Simulation summary

formula; space group; case; functional; remark; result
rhombohedral ordered Hf0.4Ti0.6N; R-3m, No. 166; -; PBEsol; -; DOS within ~0.4 eV of E_F 0.386 states/eV per atom
cubic MgAg2Al; Fm-3m, No. 225; Ag_Mg^{×}, cell size N_atoms = 32; PBE; -; DOS within ~0.4 eV of E_F 0.233 states/eV per atom
hexagonal Ti5Si3; -; Ge_Si, dopant: Ge, 16.7%; PBE; -; DOS within ~0.4 eV of E_F 0.694 states/eV per atom
orthorhombic AgCuAl6; Pmmm, No. 47; -; PBE; doubtful; DOS within ~0.4 eV of E_F 0.304 states/eV per atom
tetragonal ScNi2Si2; I4/mmm, No. 139; Si_Ni^{×}, cell size N_atoms = 25; LDA; -; DOS within ~0.4 eV of E_F 0.524 states/eV per atom
HfPtBi; I4mm; -; PBE; -; DOS within ~0.4 eV of E_F 0.483 states/eV per atom
tetragonal Pt5InP; P4/mmm, No. 123; -; PBEsol; -; DOS within ~0.4 eV of E_F 0.237 states/eV per atom
hexagonal TaSiC2; P63mc, No. 186; Si_C^{×} (3-fold site), cell size N_atoms = 32; PBEsol; -; DOS within ~0.4 eV of E_F 0.353 states/eV per atom
ZrTi2N3; P-3m1; neutral N vacancy (next to 6 Ti), 24-atom cell; PBEsol; -; DOS within ~0.4 eV of E_F 0.435 states/eV per atom
La6GaAs; P4/mmm; -; RPBE+D3; -; DOS within ~0.4 eV of E_F 1.193 states/eV per atom
BaPd2PAs; P4/mmm; neutral Pd-on-P antisite, 30-atom cell; PBEsol; doubtful; DOS within ~0.4 eV of E_F 0.485 states/eV per atom
cubic ordered Hf0.5Zr0.5Mo2; F-43m, No. 216; -; LDA; -; DOS within ~0.4 eV of E_F 0.600 states/eV per atom
trigonal MnNbBr6; P-31m, No. 162; S_Br, dopant: S, 5.56%; vdW-DF-C09; -; "DOS within ~0.4 eV of E_F 0.312 states/eV per atom; spin polarization around the Fermi energy 9.07 %; total magnetization of the cell 12.81 μB; largest local spin magnetic moment μ_spin 4.128 μB"
tetragonal Zr2Fe; I4/mcm, No. 140; Al_Fe, on 1 of 8 sublattice sites; PBEsol; -; DOS within ~0.4 eV of E_F 1.119 states/eV per atom
trigonal CoNiCu; P3m1, No. 156; -; rSCAN; -; "DOS within ~0.4 eV of E_F 0.896 states/eV per atom; spin polarization around the Fermi energy -67.16 %; largest local spin magnetic moment μ_spin 1.983 μB"
monoclinic CSi3; Cm, No. 8; -; PBE; -; DOS within ~0.4 eV of E_F 0.202 states/eV per atom
Ta2Sn2Se5S3; -; sheet; WC; -; "DOS within ~0.4 eV of E_F 0.340 states/eV per atom; E_mix (reference: TaSnS4 and TaSnSe4 sheets of the same type) -7.747 meV/atom"
cubic Ti6Pt7Al16; Fm-3m, No. 225; -; PBE; -; DOS within ~0.4 eV of E_F 0.347 states/eV per atom
orthorhombic W4Ni3; Fmm2, No. 42; -; r²SCAN; -; DOS within ~0.4 eV of E_F 0.768 states/eV per atom
monoclinic Zr6CN5; P2/m, No. 10; v_Zr^{×} (site 1 of 4), cell size N_atoms = 24; LDA; -; DOS within ~0.4 eV of E_F 0.233 states/eV per atom
trigonal TaSi3C4; P3m1, No. 156; -; PBE; -; DOS within ~0.4 eV of E_F 0.282 states/eV per atom
hexagonal WSiC2; P63mc, No. 186; Ga_Si, on 1 of 8 sublattice sites; PBE; -; DOS within ~0.4 eV of E_F 0.379 states/eV per atom
TaNbMo4P6; Cm; Sb substituting for P (site 2 of 3), 1 in 12; r²SCAN; -; DOS within ~0.4 eV of E_F 0.423 states/eV per atom
cubic perovskite SrTaO3; -; -; revPBE; -; DOS within ~0.4 eV of E_F 0.236 states/eV per atom